Simulation summary

Within PET-MAD (on structures that it relaxed, not DFT), the (11-21) surface of ThIrSn (P-62m) is found to have a dissociative adsorption barrier of gas-phase N2 (MLIP, on MLIP-relaxed structures) of 0.29 eV and an activation energy for N2* dissociation (ML potential energies and geometries) of 1.01 eV.

the (20-21) CaCo3Ru3P4 surface (#187) was studied in PET-MAD (on structures that it relaxed, not DFT), where its dissociative adsorption barrier of gas-phase N2 (MLIP, on MLIP-relaxed structures) equals 0.33 eV and its activation energy for N2* dissociation (ML potential energies and geometries) equals 1.48 eV.

Within PET-MAD, on structures that it relaxed and DFT didn't, the (11-21) ThRhSn surface (#189) (remark: on the RhSn side of (11−21)) is found to have a dissociative adsorption barrier of gas-phase N2 (MLIP, on MLIP-relaxed structures) of 0.00 eV.

the (010) NdMg2Ni surface (#63) was studied in PET-MAD, on structures that it relaxed and DFT didn't (remark: on (010), with the saddle 1.22 eV below the gas), where its dissociative adsorption barrier of gas-phase N2 (MLIP, on MLIP-relaxed structures) equals 0.00 eV.

the (110) ErYIr2 surface (#225) was studied in PET-MAD (on structures that it relaxed, not DFT), where its dissociative adsorption barrier of gas-phase N2 (MLIP, on MLIP-relaxed structures) equals 1.40 eV and its activation energy for N2* dissociation (ML potential energies and geometries) equals 1.89 eV.

Within PET-MAD, on structures that it relaxed and DFT didn't, the (110) Zr2Rh2Pb surface (#127) (remark: on the Zr side of (110), with the saddle 1.12 eV below the gas) is found to have a dissociative adsorption barrier of gas-phase N2 (MLIP, on MLIP-relaxed structures) of 0.00 eV.

the (31-2) Hf3Mo2C4 surface (#12) was studied in PET-MAD, on structures that it relaxed and DFT didn't (remark: on (31−2), with the saddle 0.49 eV below the gas), where its dissociative adsorption barrier of gas-phase N2 (MLIP, on MLIP-relaxed structures) equals 0.00 eV.